{"formula": "Cd2GaNaO4", "sg": "#121", "xc": "PBEsol+U", "hole eff. mass (directional harmonic avg.) [m0]": 0.580, "modulus of rigidity (Hill average) [GPa]": 21.06, "polycrystalline Young's modulus (Hill) [GPa]": 58.23, "elastic stiffness c11 [GPa]": 132.6, "elastic stiffness c12 [GPa]": 78.59, "elastic stiffness c13 [GPa]": 83.03}
{"formula": "Sr4Ti3O10", "sg": "I4/mmm", "xc": "DFT-r2SCAN", "volume [Å³ per atom]": 12.6}
{"formula": "ZnZrO3 (zinc zirconate)", "sg": "#62", "xc": "DFT-r2SCAN", "frequency of the lowest Γ-point optical mode (negative values denote imaginary frequencies) [cm^-1]": -53.96, "mean clamped-ion dielectric constant": 4.812, "directionally averaged long-wavelength refractive index": 2.194}
{"formula": "HfZrO4 (HZO)", "sg": "#115", "xc": "DFT-PBEsol", "remark": "doubtful: two programs disagree under PBEsol", "directionally averaged lattice thermal conductivity κ_L at 300 K [W m⁻¹ K⁻¹]": 4.114, "κ_L perpendicular to c at 300 K [W m⁻¹ K⁻¹]": 4.487, "κ_ph ∥ c at 300 K [W m⁻¹ K⁻¹]": 3.370, "Tr(κ_L)/3 at 300 K with zero isotopic mass variance [W m⁻¹ K⁻¹]": 4.120}
{"formula": "AgScSe2", "sg": "#12", "xc": "DFT-HSE06", "average nearest-neighbor distance around Ag (CN = 5) [Å]": 2.778}
{"formula": "Hf2TaW3", "sg": "#123", "xc": "DFT-HSE06", "computed electronic band gap [eV]": 0.00}
{"formula": "BiInS2", "sg": "#160", "xc": "PET-OMAD-S (machine-learned potential)", "enthalpy of formation [eV/atom]": -0.36}
{"formula": "BaO6Se2Sr", "sg": "#148", "case": "uniaxially strained by +1.5% along [1-100]", "xc": "DFT-PBEsol", "strain energy per atom [meV per atom]": 0.799, "σ (uniaxial, tension positive) [GPa]": 0.987}
{"formula": "MgHgZnS3", "sg": "Pmm2", "xc": "DFT (LDA)", "remark": "doubtful: it includes the strain energy of another functional's geometry", "enthalpy of formation [eV/atom]": -0.86}
{"formula": "GeMgO6Sc2", "sg": "#164", "case": "ε_biax = +0.8% in the (0001) plane", "xc": "DFT-r2SCAN", "volume [Å³ per atom]": 11.9}
{"formula": "YZnAsO", "sg": "P4/nmm", "xc": "DFT-r2SCAN", "remark": "without LO-TO splitting", "highest phonon wavenumber at q = 0 (without LO–TO splitting) [cm^-1]": 507}
{"formula": "Ga3AlPAs3", "sg": "Amm2", "case": "-0.75% biaxial strain in the (001) plane", "xc": "DFT-r2SCAN", "computed electronic band gap [eV]": 1.42}